Computed values

Mo2SiGe (Cmmm)
functional: OFR2
computed band gap: 0.00 eV